Within DFT-PBE, Al₈Cu₂PtRu (No. 21) (under biaxial strain of -2.25% in the (001) plane, other dimensions fixed) is found to have a density of states within about 0.4 eV of the Fermi level of 0.404 states/eV per atom.

Within DFT (LDA), CoTh₂N₃ (No. 71) is found to have a density of states within about 0.4 eV of the Fermi level of 0.401 states/eV per atom.

ReMoO5 (Cc) (-2% biaxial strain in the (100) plane) was studied in WC, where its density of states within about 0.4 eV of the Fermi level equals 0.363 states/eV per atom.

Within DFT-r2SCAN, ordered WGe₀.₅Si₀.₅O₄ (No. 35) is found to have a density of states within about 0.4 eV of the Fermi level of 0.255 states/eV per atom.

Within PW91, In₈Mn₄La (No. 139) is found to have a density of states within about 0.4 eV of the Fermi level of 0.668 states/eV per atom, a spin polarisation near the Fermi level of -35.36 % and a largest spin moment on one atom of 2.789 μB.

RhVHf₂ (No. 123) (P4/mmm-type order, 67% pairs of dissimilar atoms) was studied in DFT-PBEsol, where its density of states within about 0.4 eV of the Fermi level equals 1.050 states/eV per atom, its spin polarisation near the Fermi level equals -26.76 % and its largest spin moment on one atom equals 1.240 μB.

ordered Ga₁.₅Al₁.₅N₂P (No. 8) (-2.4% isotropic strain within the (001) plane) was studied in DFT-PBEsol, where its density of states within about 0.4 eV of the Fermi level equals 0.045 states/eV per atom, its energy relative to the unstrained cell equals 11.82 meV/atom and its mean in-plane stress, positive in tension equals -5.852 GPa.

Si5GeSb8 (Pm) (+3% uniaxial strain along [100], other dimensions held) was studied in DFT-PBEsol (remark: doubtful), where its density of states within about 0.4 eV of the Fermi level equals 0.314 states/eV per atom.

Within SCAN, Ni₂PtRu₂Si₁₀ (No. 160) is found to have a density of states within about 0.4 eV of the Fermi level of 0.291 states/eV per atom.

Within DFT-r2SCAN, TaTi2IrO8 (Pmmm) is found to have a density of states within about 0.4 eV of the Fermi level of 0.230 states/eV per atom.

Within DFT-PBE, NbTa₅N₆ (No. 8) (pressure: 20 GPa) is found to have a density of states within about 0.4 eV of the Fermi level of 0.105 states/eV per atom.

Within vdW-DF-C09, orthorhombic tungsten ditelluride (under uniaxial strain of -2% in the [010] direction) is found to have a density of states within about 0.4 eV of the Fermi level of 0.247 states/eV per atom.

Within PBE+D3(BJ), Pb₃Ba (No. 166) (+2% axial strain along [0001] at fixed cross-section) is found to have a density of states within about 0.4 eV of the Fermi level of 0.491 states/eV per atom, an energy relative to the unstrained cell of 2.820 meV/atom and a uniaxial stress, positive in tension of 1.217 GPa.

Within DFT-PBE, LiTiWO5 (Amm2) (-0.75% uniaxial strain along [001]) (remark: doubtful) is found to have a density of states within about 0.4 eV of the Fermi level of 0.300 states/eV per atom.

Within WC, WNbCN (No. 156) is found to have a density of states within about 0.4 eV of the Fermi level of 0.398 states/eV per atom.

Within vdW-DF, Cu₃Sr₂O₄Br₂ (No. 139) (+1% axial strain along [001] at fixed cross-section) is found to have a density of states within about 0.4 eV of the Fermi level of 0.305 states/eV per atom and a largest spin moment on one atom of 0.000 μB.

W3SnS4Te4 (P3m1) was studied in DFT (LDA) (remark: doubtful), where its density of states within about 0.4 eV of the Fermi level equals 0.197 states/eV per atom.

ordered NbS₀.₅SeTe₀.₅ (No. 156) (P3m1-type order, 31% pairs of dissimilar atoms) was studied in DFT (LDA), where its density of states within about 0.4 eV of the Fermi level equals 0.775 states/eV per atom.

Ru₉WTa₂ (No. 123) was studied in WC, where its density of states within about 0.4 eV of the Fermi level equals 1.011 states/eV per atom.

Within DFT-PBE, ordered Hf₀.₇₅Ti₀.₂₅N (No. 11) (-1.2% isotropic strain within the (100) plane) is found to have a density of states within about 0.4 eV of the Fermi level of 0.320 states/eV per atom.

AlBAs₂ (No. 8) was studied in DFT (LDA), where its density of states within about 0.4 eV of the Fermi level equals 0.151 states/eV per atom.

Within DFT-r2SCAN, Mo₂TaN₃ (No. 194) is found to have a density of states within about 0.4 eV of the Fermi level of 0.406 states/eV per atom and an energy relative to the P-6m2 order of -0.632 meV/atom.

WNb₃Si₈ (No. 71) was studied in DFT-PBEsol, where its density of states within about 0.4 eV of the Fermi level equals 0.286 states/eV per atom.

Within MS2, PdY₄Ge₈ (No. 25) (pressure: 5 GPa) is found to have a density of states within about 0.4 eV of the Fermi level of 0.353 states/eV per atom.

ordered W₀.₅Mo₀.₅SeTe (No. 6) (sheared by +1.8% between the [100] and [010] axes) was studied in PBE+D3(BJ), where its density of states within about 0.4 eV of the Fermi level equals 0.308 states/eV per atom, its energy relative to the unstrained cell equals 1.280 meV/atom and its shear stress equals 1.028 GPa.

In3Cu5O4 (C2/m) was studied in PBE+U, where its density of states within about 0.4 eV of the Fermi level equals 0.189 states/eV per atom.

Within GFN1-xTB (tight binding), W₃TaS₈ (No. 25) (-3% isotropic strain within the (010) plane) is found to have a density of states within about 0.4 eV of the Fermi level of 0.371 states/eV per atom, an energy relative to the unstrained cell of 23.04 meV/atom and a mean in-plane stress, positive in tension of -7.738 GPa.

SbB7N8 (Amm2) was studied in rev-vdW-DF2 (remark: doubtful), where its density of states within about 0.4 eV of the Fermi level equals 0.175 states/eV per atom.

AlTa₃C₂ (No. 194) (+1.5% isotropic strain within the (101̄0) plane) was studied in DFT (LDA), where its density of states within about 0.4 eV of the Fermi level equals 0.209 states/eV per atom.

Within DFT-PBE, Co₇Mo₄Nb₂ (No. 160) is found to have a density of states within about 0.4 eV of the Fermi level of 1.226 states/eV per atom, a spin polarisation near the Fermi level of -2.96 % and a largest spin moment on one atom of 0.710 μB.

Within DFT-r2SCAN, WCoP (No. 62) (pressure: 12 GPa) is found to have a density of states within about 0.4 eV of the Fermi level of 0.538 states/eV per atom.

VWTa₄C₆ (No. 156) (-3.6% isotropic strain within the (0001) plane) was studied in rev-vdW-DF2, where its density of states within about 0.4 eV of the Fermi level equals 0.359 states/eV per atom, its energy relative to the unstrained cell equals 54.52 meV/atom and its mean in-plane stress, positive in tension equals -24.95 GPa.